DFT results

CsGaS₂-mC16 [C2/c] by r2SCAN+rVV10 → density 3.67 g/cm3, energy above the convex hull of competing phases 26 meV per atom, cohesive energy per atom 3.75 eV per atom